one adsorbed Ir atom at an A-type step (square microfacet) of Ir(111) with an alternating Ir–Cu step edge by r²SCAN+rVV10 (remark: this method missed its lab check on metal adatoms; the added element's arrangement is assumed) -> adatom binding energy at the foot of the step, relative to the free atom (negative if bound) -6.871 eV
a-InGaZnO4 at a low density of 4.75 g/cm³, O atom (of a hydroxyl; neighbours Ga at 1.94 Å (which has 4 O), Zn at 2.19 Å (4 O), Zn at 2.21 Å (4 O); H at 0.989 Å; 0.99 Å from the defect) at interstitial H (charge +1; as a hydroxyl; nearest metals Ga at 2.4 Å, Ga at 2.6 Å, Zn at 2.7 Å, Zn at 2.9 Å and In at 3.2 Å) by HSE06 ΔSCF on r²SCAN geometries (remark: a learned potential made the glass; without the cell's charged background, about 0.2 eV higher per unit of positive charge) -> ΔBE(O 1s) relative to the O mean in the defect-free film 1.70 eV
LaNi2Si2 [I4/mmm], r2SCAN structure by r²SCAN with spin–orbit coupling -> Sharvin conductance per unit area through the (001) plane 0.622 ×10¹⁵ S/m², Sharvin conductance per unit area through the (100) plane 0.612 ×10¹⁵ S/m², Sharvin conductance per unit area through the (110) plane 0.586 ×10¹⁵ S/m², Sharvin conductance per unit area through the (101) plane 0.653 ×10¹⁵ S/m², Sharvin conductance per unit area through the (111) plane 0.617 ×10¹⁵ S/m²
otherwise H-covered Si(001)-2×1, with one Ge atom in the nearest like top site that isn't bonded to the site, reaction Si2H6(g) → SiH3* + SiH3* (dissociative adsorption) at the two atoms of one dimer (bare Si and bare Si), 2.36 nm² cell by transition-state theory on rev-vdW-DF2//r²SCAN+rVV10 (remark: r2SCAN+rVV10 missed its lab check on barriers) -> base-10 logarithm of the per-site rate (s⁻¹, per free site) of barrier crossing from the gas at 1 Torr and 400 °C 1.1, base-10 logarithm of the per-site rate (s⁻¹, per free site) of barrier crossing from the gas at 1 Torr and 600 °C 1.3, base-10 logarithm of the per-site rate (s⁻¹, per free site) of barrier crossing from the gas at 1 Torr and 800 °C 1.4, base-10 logarithm of the per-site rate (s⁻¹, per free site) of barrier crossing from the gas at 1 Torr and 1000 °C 1.6, log10 k_ads→TS (k in s⁻¹) at 400 °C 8.8, log10 k_ads→TS (k in s⁻¹) at 600 °C 9.5
I atom transfer from adsorbed SiICH2CHCH2 to the Si-terminated CoSi2(111) surface, leaving SiCH2CHCH2* by harmonic transition-state theory on r²SCAN+rVV10//rev-vdW-DF2 (remark: the same calculation in rev-vdW-DF2 missed its lab check on barriers) -> lg(k_fwd/s⁻¹) at 200 °C 7.6, lg(k_fwd/s⁻¹) at 300 °C 8.6, lg(k_fwd/s⁻¹) at 400 °C 9.4, log10 of the reverse reaction rate per site in s⁻¹ at unit coverages and 300 °C 4.5
diamond cubic Si [Fd-3m], interstitial Ta, charge +2, spin 3/2, about Td symmetry by DD-PBE0 on HSE06 geometries (remark: sensitive to the k-mesh) -> total spin population on the Si atoms 2.10 electrons, total spin population on the Ta atoms 0.90 electrons
HfO2/nitrided SiO2 on Si(001), Si dangling bond (backed by three Si) (charge -1; 0.2 Å into the Si from the Si/SiO2 interface at the channel's lower face; nearest its centre are Si at 0.0 Å, Si at 2.4 Å and Si at 2.4 Å) in a stack by PBEsol on HSE06 geometries (remark: atoms' shifts narrowly missed their lab check; one small model of the interface) -> initial-state Si 2p binding energy shift due to the defect, for a single atom 0.0 Å from the defect centre -0.96 eV, defect-induced initial-state Si 2p binding-energy shift averaged over 3 atoms 2.4 Å from the defect center -0.44 eV, initial-state ΔBE(O 1s) due to the defect (avg. of 2 atoms, lower ΔBE of 2 site types 3.3 Å from defect center) -0.24 eV, defect-induced initial-state O 1s binding-energy shift for one atom 3.3 Å from the defect center (higher-valued of 2 site types at that distance) -0.20 eV, initial-state Si 2p binding energy shift due to the defect, for a single atom 3.4 Å from the defect centre -0.16 eV, initial-state O 1s binding energy shift due to the defect, for a single atom 3.4 Å from the defect centre -0.42 eV
CH3CHF⁺ + H + 2e⁻ channel in electron ionization of gaseous C2H5F, parent molecule: fluoroethane by r²SCAN-D4//ωB97X-D3(BJ) -> thermochemical threshold at 0 K 11.90 eV
an isolated pair of neutral Mg and P atoms, lowest electronic state found, relative to the separate atoms by scalar-relativistic PBE0 (remark: not checked against measurements) -> pair interaction energy at an interatomic distance of 0.9 Å 70.22 eV, pair interaction energy at an interatomic distance of 1 Å 47.83 eV, pair interaction energy at an interatomic distance of 1.1 Å 33.65 eV, pair interaction energy at an interatomic distance of 1.2 Å 24.13 eV, pair interaction energy at an interatomic distance of 1.3 Å 17.39 eV, pair interaction energy at an interatomic distance of 1.4 Å 12.44 eV
AlH(CH3) adsorbed on Al-terminated θ-CuAl2(001) precovered with 2.2 acac per nm², 1.83 nm² cell, acac: acetylacetonate by RPBE//rev-vdW-DF2 (remark: the same calculation in rev-vdW-DF2 missed its lab check on clean surfaces; the surface itself rearranges; the layer has a lower arrangement that the search missed) -> formation energy relative to Al(s) and CH4(g) 0.72 eV
t-HfO2 (110) slab in vacuum (P42/nmc, 6 cation layers), 2 O replaced with 2 NH per face per 26 Å² surface unit cell, indices based on a 3.6 × 3.6 × 5.2 Å unit cell by HSE06 on r²SCAN+rVV10 geometries (remark: not checked against measurements; it may have no barrier to the lower form; sensitive to the arrangement of H; only metastable; the k-mesh can miss a band edge) -> Eea relative to the bulk conduction-band edge (mean of both sides) 1.02 eV
(CH3)2NNH2 adsorbed on Ru(0001) precovered with 1.3 dmbd per nm², 1.59 nm² cell, dmbd: 2,3-dimethylbutadiene by r²SCAN+rVV10//rev-vdW-DF2 (remark: the same calculation in rev-vdW-DF2 missed its lab check on clean surfaces) -> adsorption energy E_ads (negative = bound) -1.69 eV